BaZrWO6 (space group P-31c), electrons by r2SCAN + spin-orbit coupling -> thermopower at room temperature for a doping level of 1e+18 cm⁻³ -718 μV/K, thermopower at room temperature for a doping level of 1e+19 cm⁻³ -520 μV/K, thermopower at room temperature for a doping level of 1e+20 cm⁻³ -322 μV/K, thermopower at room temperature for a doping level of 1e+21 cm⁻³ -127 μV/K
orthorhombic cesium tin fluoride CsSnF3 (space group Pnma), holes by HSE06 + spin-orbit coupling -> thermopower at room temperature for a doping level of 1e+18 cm⁻³ 642 μV/K, thermopower at room temperature for a doping level of 1e+19 cm⁻³ 444 μV/K, thermopower at room temperature for a doping level of 1e+20 cm⁻³ 250 μV/K, thermopower at room temperature for a doping level of 1e+21 cm⁻³ 87 μV/K
CuNiSbS3 (space group P212121), holes by r2SCAN + spin-orbit coupling (remark: The undoped crystal's own electrons and holes change the coefficient by 10 μV/K or more up to 10¹⁹ per cm³ at 600 K and up to 10²⁰ at 900 K, and the second set's often at heavier doping and lower temperature too. Those values hang on the gap, and on giving electrons and holes the same relaxation time. r2SCAN usually makes a gap too narrow. HSE06 gives these bands a gap of 1.39 eV) -> thermopower at room temperature for a doping level of 1e+18 cm⁻³ 593 μV/K, thermopower at room temperature for a doping level of 1e+19 cm⁻³ 396 μV/K, thermopower at room temperature for a doping level of 1e+20 cm⁻³ 212 μV/K, thermopower at room temperature for a doping level of 1e+21 cm⁻³ 84 μV/K
monoclinic IrSiTe (space group P21/c), conduction-band electrons by HSE06 + spin-orbit coupling -> thermopower at room temperature for a doping level of 1e+18 cm⁻³ -623 μV/K, thermopower at room temperature for a doping level of 1e+19 cm⁻³ -427 μV/K, thermopower at room temperature for a doping level of 1e+20 cm⁻³ -244 μV/K, thermopower at room temperature for a doping level of 1e+21 cm⁻³ -97 μV/K
ordoñezite (ZnSb2O6), holes by r2SCAN + spin-orbit coupling -> thermopower at room temperature for a doping level of 1e+18 cm⁻³ 738 μV/K, thermopower at room temperature for a doping level of 1e+19 cm⁻³ 540 μV/K, thermopower at room temperature for a doping level of 1e+20 cm⁻³ 343 μV/K, thermopower at room temperature for a doping level of 1e+21 cm⁻³ 152 μV/K
Na5P3O10 (space group C2/c), holes by HSE06 + spin-orbit coupling (remark: The holes are so heavy that they may hop rather than move in bands, which the calculation assumes) -> thermopower at room temperature for a doping level of 1e+18 cm⁻³ 808 μV/K, thermopower at room temperature for a doping level of 1e+19 cm⁻³ 610 μV/K, thermopower at room temperature for a doping level of 1e+20 cm⁻³ 411 μV/K, thermopower at room temperature for a doping level of 1e+21 cm⁻³ 212 μV/K
RbCu3S2 (space group C2/m), electrons by HSE06 + spin-orbit coupling -> thermopower at room temperature for a doping level of 1e+18 cm⁻³ -335 μV/K, thermopower at room temperature for a doping level of 1e+19 cm⁻³ -154 μV/K, thermopower at room temperature for a doping level of 1e+20 cm⁻³ -44 μV/K
orthorhombic strontium indium phosphide Sr3In2P4 (space group Pnnm), conduction-band electrons by HSE06 + spin-orbit coupling -> thermopower at room temperature for a doping level of 1e+18 cm⁻³ -282 μV/K, thermopower at room temperature for a doping level of 1e+19 cm⁻³ -127 μV/K, thermopower at room temperature for a doping level of 1e+20 cm⁻³ -95 μV/K
Ta2CrB2 (space group P4/mbm), electrons by r2SCAN + spin-orbit coupling (remark: The undoped crystal's own electrons and holes change the coefficient by 10 μV/K or more up to 10²¹ per cm³ at 300 K, up to 10²¹ at 600 K and up to 10²¹ at 900 K, and the second set's often at heavier doping and lower temperature too. Those values, of which some even have their sign reversed, hang on the overlap, and on giving electrons and holes the same relaxation time. r2SCAN can close a real gap) -> thermopower at room temperature for a doping level of 1e+18 cm⁻³ 5 μV/K, thermopower at room temperature for a doping level of 1e+19 cm⁻³ 5 μV/K, thermopower at room temperature for a doping level of 1e+20 cm⁻³ 4 μV/K, thermopower at room temperature for a doping level of 1e+21 cm⁻³ -7 μV/K
zincblende GeSi, holes by HSE06 + spin-orbit coupling -> thermopower at room temperature for a doping level of 1e+18 cm⁻³ 426 μV/K, thermopower at room temperature for a doping level of 1e+19 cm⁻³ 239 μV/K, thermopower at room temperature for a doping level of 1e+20 cm⁻³ 103 μV/K, thermopower at room temperature for a doping level of 1e+21 cm⁻³ 32 μV/K
tetragonal silver copper aluminum telluride AgCuAl2Te4 (space group I-42m), holes by HSE06 + spin-orbit coupling -> thermopower at room temperature for a doping level of 1e+18 cm⁻³ 375 μV/K, thermopower at room temperature for a doping level of 1e+19 cm⁻³ 202 μV/K, thermopower at room temperature for a doping level of 1e+20 cm⁻³ 105 μV/K, thermopower at room temperature for a doping level of 1e+21 cm⁻³ 38 μV/K
ZnSbF7 (space group Imma), holes by r2SCAN + spin-orbit coupling -> thermopower at room temperature for a doping level of 1e+18 cm⁻³ 618 μV/K, thermopower at room temperature for a doping level of 1e+19 cm⁻³ 420 μV/K, thermopower at room temperature for a doping level of 1e+20 cm⁻³ 231 μV/K, thermopower at room temperature for a doping level of 1e+21 cm⁻³ 83 μV/K
triclinic MgMoO4·H2O (space group P-1), conduction-band electrons by HSE06 + spin-orbit coupling -> thermopower at room temperature for a doping level of 1e+18 cm⁻³ -690 μV/K, thermopower at room temperature for a doping level of 1e+19 cm⁻³ -491 μV/K, thermopower at room temperature for a doping level of 1e+20 cm⁻³ -295 μV/K, thermopower at room temperature for a doping level of 1e+21 cm⁻³ -117 μV/K
tetragonal Cd2TeS (space group P-4m2), holes by HSE06 + spin-orbit coupling -> thermopower at room temperature for a doping level of 1e+18 cm⁻³ 372 μV/K, thermopower at room temperature for a doping level of 1e+19 cm⁻³ 193 μV/K, thermopower at room temperature for a doping level of 1e+20 cm⁻³ 92 μV/K, thermopower at room temperature for a doping level of 1e+21 cm⁻³ 56 μV/K
orthorhombic lead zirconium oxide PbZrO3 (space group Amm2), holes by HSE06 + spin-orbit coupling -> thermopower at room temperature for a doping level of 1e+18 cm⁻³ 442 μV/K, thermopower at room temperature for a doping level of 1e+19 cm⁻³ 247 μV/K, thermopower at room temperature for a doping level of 1e+20 cm⁻³ 88 μV/K, thermopower at room temperature for a doping level of 1e+21 cm⁻³ 53 μV/K
ZnGa2Se2S2 (space group C2), electrons by r2SCAN + spin-orbit coupling -> thermopower at room temperature for a doping level of 1e+18 cm⁻³ -295 μV/K, thermopower at room temperature for a doping level of 1e+19 cm⁻³ -122 μV/K, thermopower at room temperature for a doping level of 1e+20 cm⁻³ -36 μV/K